gas-phase dissociative ionization e⁻ + MoCl5(SMe2) → MoCl4(SMe2) + Cl⁺ + 2 e⁻; r²SCAN-D4//ωB97X-D3(BJ) (remark: not checked against measurements); thermochemical threshold energy at 0 K: 15.03 eV
the gas-phase dissociative ionization e⁻ + SO → S⁺ + O + 2 e⁻; PBE0-D3(BJ)//ωB97X-D3(BJ) (remark: not checked against measurements); thermochemical threshold energy at 0 K: 15.80 eV
gas-phase dissociative ionization e⁻ + InF3(py) → InF3⁺ + pyridine + 2 e⁻, py: pyridine; ωB97M-V//ωB97X-D3(BJ) (remark: not checked against measurements); thermochemical threshold energy at 0 K: 14.53 eV
gas-phase dissociative ionization e⁻ + CoCp(CO)(PH3) → Co(CO)(PH3) + Cp⁺ + 2 e⁻; B2GP-PLYP-D3(BJ)//ωB97X-D3(BJ) (remark: not checked against measurements; spin-contaminated); thermochemical threshold energy at 0 K: 11.91 eV
dissociative electron capture by gaseous MoSF3 to give MoF3⁻ and atomic sulfur; B2GP-PLYP-D3(BJ)//ωB97X-D3(BJ) (remark: not checked against measurements; a ground state's spin is unsure); thermochemical threshold energy at 0 K: 2.81 eV
gas-phase dissociative ionization e⁻ + LaMe2 → LaMe + CH3⁺ + 2 e⁻; B2GP-PLYP-D3(BJ)//ωB97X-D3(BJ) (remark: not checked against measurements); thermochemical threshold energy at 0 K: 12.27 eV
gas-phase dissociative electron attachment e⁻ + CoMe(CO)3 → Co(CO)3 + CH3⁻; PBE0-D3(BJ)//ωB97X-D3(BJ) (remark: not checked against measurements; the double hybrid and the other functionals disagree; a ground state's spin is unsure); thermochemical threshold energy at 0 K: 1.63 eV
electron-attachment-induced OH loss from gas-phase MoO(OH) giving MoO⁻; PBE0-D3(BJ)//ωB97X-D3(BJ) (remark: not checked against measurements; a ground state's spin is unsure); thermochemical threshold energy at 0 K: 3.90 eV
gas-phase ion-pair formation e⁻ + RuMe4 → RuMe3⁺ + CH3⁻ + e⁻; r²SCAN-D4//ωB97X-D3(BJ) (remark: not checked against measurements); thermochemical threshold energy at 0 K: 9.93 eV
the gas-phase dissociative ionization e⁻ + BCl3(NCMe) → BCl3⁺ + MeCN + 2 e⁻, NCMe: acetonitrile; PBE0-D3(BJ)//ωB97X-D3(BJ) (remark: not checked against measurements); thermochemical threshold energy at 0 K: 11.63 eV
gas-phase dissociative ionization e⁻ + IrCp(CO)(NH3) → IrCp(CO)⁺ + NH3 + 2 e⁻; r²SCAN-D4//ωB97X-D3(BJ) (remark: not checked against measurements); thermochemical threshold energy at 0 K: 8.51 eV
dissociative electron capture by gaseous SiH2BrI to give SiH2I⁻ and atomic bromine; PBE0-D3(BJ)//ωB97X-D3(BJ) (remark: not checked against measurements); thermochemical threshold energy at 0 K: 1.72 eV
gas-phase dissociative ionization e⁻ + Ta(SiMe3)F4 → Ta(SiMe3)F3⁺ + F + 2 e⁻; PBE0-D3(BJ)//ωB97X-D3(BJ) (remark: not checked against measurements); thermochemical threshold energy at 0 K: 12.53 eV
gas-phase electron-impact dissociative ionization GeO(OH) + e⁻ → OH⁺ + GeO + 2e⁻; ωB97M-V//ωB97X-D3(BJ) (remark: not checked against measurements); thermochemical threshold energy at 0 K: 14.59 eV
electron-attachment-induced cleavage of vapor-phase GeF2Br2 into neutral GeF2Br and the atomic bromine anion; B2GP-PLYP-D3(BJ)//ωB97X-D3(BJ) (remark: not checked against measurements); thermochemical threshold energy at 0 K: 0.04 eV
the gas-phase dissociative ionization e⁻ + ZrCpBr → ZrBr⁺ + Cp + 2 e⁻; r²SCAN-D4//ωB97X-D3(BJ) (remark: not checked against measurements); thermochemical threshold energy at 0 K: 11.38 eV